Calculations on TaTi2AlB [P4/mmm] with LDA yield an elastic stiffness c33 of 387.6 GPa, an elastic stiffness c44 of 65.24 GPa, a Poisson's ratio ν_H in the Hill approximation of 0.258, an isotropic aggregate V_P of 6.432 km s⁻¹, a speed of sound (shear waves, polycrystal) of 3.674 km s⁻¹ and an elastic-constant Debye temperature T_D of 492.6 K.
Calculations on ilmenite-type cadmium metastannate with PBEsol yield an elastic stiffness c33 of 171.7 GPa, an elastic stiffness c44 of 31.45 GPa, a Poisson's ratio ν_H in the Hill approximation of 0.358, an isotropic aggregate V_P of 5.377 km s⁻¹, a speed of sound (shear waves, polycrystal) of 2.530 km s⁻¹ and an elastic-constant Debye temperature T_D of 360.0 K. Experimentally, CdSnO3 (perovskite structure, Pnma) has a longitudinal speed of sound of 6.33 km/s (polycrystal) and a transverse speed of sound of 3.38 km/s (polycrystal).